formula & case & theory & remark & result \\
\hline
isolated Si⁰–Ni⁰ atom pair & lowest-energy electronic state found & scalar-relativistic r²SCAN & - & energy separation of the two lowest-lying electronic configurations found at an internuclear distance of 1 Å 0.23 eV; energy separation of the two lowest-lying electronic configurations found at an internuclear distance of 1.1 Å 0.25 eV; energy separation of the two lowest-lying electronic configurations found at an internuclear distance of 1.2 Å 0.44 eV; energy separation of the two lowest-lying electronic configurations found at an internuclear distance of 1.3 Å 0.04 eV; energy separation of the two lowest-lying electronic configurations found at an internuclear distance of 1.4 Å 0.24 eV; energy separation of the two lowest-lying electronic configurations found at an internuclear distance of 1.5 Å 0.43 eV \\
gaseous VI3⁺ & doublet, cation of: vanadium triiodide & ωB97X-D3(BJ) & - & harmonic frequency 1 of 6 (lowest to highest) 30 cm-1; harmonic frequency 2 of 6 (lowest to highest) 56 cm-1; harmonic frequency 3 of 6 (lowest to highest) 56 cm-1; harmonic frequency 4 of 6 (lowest to highest) 206 cm-1; harmonic frequency 5 of 6 (lowest to highest) 416 cm-1; harmonic frequency 6 of 6 (lowest to highest) 416 cm-1 \\
a-In–Ga–Zn–O with cation ratio In:Ga:Zn = 3:1:2 & O atom (neighbours Zn at 2.00 Å (which has 4 O), Zn at 2.00 Å (4 O), Ga at 2.09 Å (5 O), In at 2.16 Å (6 O)), non-defective cell, melt-quench realization 1, spectrum broadened by 1 eV, photon energies calibrated using the experimental ZnO peak & r²SCAN with half a core hole & not checked against measurements; a learned potential made the glass & O K-edge absorption intensity at the top of peak 1 of 4 (as a cross section) 0.92 Mb; X-ray absorption cross-section σ at the 2nd of 4 O K-edge peaks 0.87 Mb; O K-edge XANES peak cross-section (peak 3 of 4) 0.96 Mb; absolute height of the 4th of 4 oxygen K-edge XAS peaks 0.78 Mb \\
CHC* → CH* + C* on Si-terminated PtSi(011) (b < a < c setting) & - & rev-vdW-DF2 & not checked against measurements; the surface itself rearranges & ΔE of reaction with adsorbates at infinite separation 1.91 eV \\
reaction Ru(C2H5)Cp(CO)2* → RuCp(CO)2* + C2H5* on Ru(0001) precovered with 1.9 (Cp) per nm² & A = 1.59 nm² & harmonic transition-state theory on optB88-vdW//rev-vdW-DF2 & the same calculation in rev-vdW-DF2 missed its lab check on clean surfaces' barriers; may be too fast, as any rise to the separated fragments isn't counted & lg(k_fwd/s⁻¹) at 200 °C 5.4; lg(k_fwd/s⁻¹) at 300 °C 6.7; lg(k_fwd/s⁻¹) at 400 °C 7.6; log10(sr) at 300 °C, with sr the reactive sticking coefficient without blocking by the layer 0.0 \\
H-elimination step cyclo[CCCHCHCHCH]* → cyclo[CCCCHCHCH]* + H* on an Mo(321) slab & - & harmonic transition-state theory on RPBE//rev-vdW-DF2 & - & lg(k_fwd/s⁻¹) at 200 °C 4.2; lg(k_fwd/s⁻¹) at 300 °C 5.7; lg(k_fwd/s⁻¹) at 400 °C 6.8; log10 of the reverse rate coefficient in s⁻¹ per surface site at 300 °C, for unit coverages of the reacting species 4.4 \\
bare (0001) surface of α-Al2O3 & surface O atom (bonded to 2 Al, and to Hf of the adsorbate; 0.1 Å above the adsorbate-free surface's top heavy atom) beside the adsorbed product of the step HfCl4 → HfCl3* + Cl*, surface concentration Γ = 0.73 nm⁻² & r²SCAN ΔSCF on r²SCAN+rVV10 geometries & its lab check passed, but had no case like this; the product may have lower forms & O 1s XPS binding energy referred to the vacuum level of the surface before adsorption and calibrated to a single measured peak 535.30 eV; O 1s relative binding energy (substrate line set to zero) -0.03 eV; O 1s initial-state shift vs. the substrate line 0.13 eV; relaxation contribution to the O 1s chemical shift with respect to the substrate peak -0.16 eV \\
the reaction AlF* → Al* + F* on Ir(111) & - & harmonic transition-state theory on rev-vdW-DF2 & this method missed its lab check on barriers & lg(k_fwd/s⁻¹) at 200 °C -14.3; lg(k_fwd/s⁻¹) at 300 °C -9.6; lg(k_fwd/s⁻¹) at 400 °C -6.3; log10 of the reverse rate coefficient in s⁻¹ per surface site at 300 °C, for unit coverages of the reacting species 11.1; log10 of the reactive sticking probability at 300 °C 0.0 \\